With DFT (r2SCAN), we obtain for RbKPdTeO5 in P21/m (remark: with most of the surface rearranged) a particle elongation (Gibbs–Wulff construction) of 2.14, a degree of flatness of the equilibrium particle shape of 1.52, a percentage of total facet area from the dominant form in the equilibrium morphology of 44 %, an area-weighted mean surface energy from the Wulff construction of 0.55 J/m2, an E_form (5 nm NP) of -1.251 eV/atom and a sphericity of the Wulff shape of 0.80.